Compound, Space group, Functional, Remark, "E_mix (ref. LiTiPtGa and LiTiPtAl, both P4/nmm) [meV per atom]"
Al3GaLi4Pt4Ti4, I4mm, HSE06, doubtful: it includes the strain energy of another functional's geometry, 0.695
Li4Ti4Pt4AlGa3, I4mm, TM, doubtful: it includes the strain energy of another functional's geometry, 1.541